4H-SiC, interstitial O atom, lowest-energy structure taken separately for each charge by HSE06 hybrid DFT (remark: not checked against measurements) => relaxation volume in charge state 0 9.8 Å3, rate of change of formation energy with (001) in-plane biaxial tensile strain at charge 0 -48 meV/%, dE_f/dε for uniaxial stress ∥ [100] (ε > 0 in tension, q = 0, min. over orientations) -34 meV/%, strain derivative of the defect formation energy for uniaxial stress along [100] (tensile strain positive), charge state 0, maximum over defect orientations 11 meV/%
Al3Zr (Pm-3m), interstitial Al by r2SCAN meta-GGA (remark: another form may be the real one) => defect relaxation volume (216-site supercell) 21.9 Å3, minimum interatomic distance between the defect atom and Al 2.55 Å